First-principles data

- La6SbS5 [C2/m]: r2SCAN+rVV10 real part of the dielectric constant at a wavelength of 633 nm 0.24, imaginary relative permittivity (2nk) at 633 nm 1.9
- intermetallic CaLaMg [P4/nmm]: r2SCAN real part of the dielectric constant at a wavelength of 633 nm -12, imaginary relative permittivity (2nk) at 633 nm 14
- magnesium palladium silicide Mg2Pd3Si2 [R3m]: r2SCAN real part of the dielectric constant at a wavelength of 633 nm -11, imaginary relative permittivity (2nk) at 633 nm 8.8
- BaCuZnP2 [C2/m]: r2SCAN real part of the dielectric constant at a wavelength of 633 nm 8.3, imaginary relative permittivity (2nk) at 633 nm 5.7
- lanthanum copper antimonide La2CuSb4 [P-4m2]: r2SCAN+rVV10 real part of the dielectric constant at a wavelength of 633 nm 3.7, imaginary relative permittivity (2nk) at 633 nm 9.2
- intermetallic Zr5Ru [P4/mmm]: r2SCAN real part of the dielectric constant at a wavelength of 633 nm 1.3, imaginary relative permittivity (2nk) at 633 nm 21
- intermetallic TiRhPdCu [F-43m]: r2SCAN real part of the dielectric constant at a wavelength of 633 nm 7.9, imaginary relative permittivity (2nk) at 633 nm 18
- intermetallic TiHg [P4/mmm]: r2SCAN real part of the dielectric constant at a wavelength of 633 nm 2.6, imaginary relative permittivity (2nk) at 633 nm 19
- D019 YMg3: r2SCAN real part of the dielectric constant at a wavelength of 633 nm -12, imaginary relative permittivity (2nk) at 633 nm 18
- intermetallic La3PdIn11 [P4/mmm]: r2SCAN real part of the dielectric constant at a wavelength of 633 nm -17, imaginary relative permittivity (2nk) at 633 nm 26
- calcium platinum germanide CaPt5Ge2 [Immm]: r2SCAN real part of the dielectric constant at a wavelength of 633 nm -0.27, imaginary relative permittivity (2nk) at 633 nm 22
- SrMg4Al [Pmma]: r2SCAN real part of the dielectric constant at a wavelength of 633 nm -19, imaginary relative permittivity (2nk) at 633 nm 27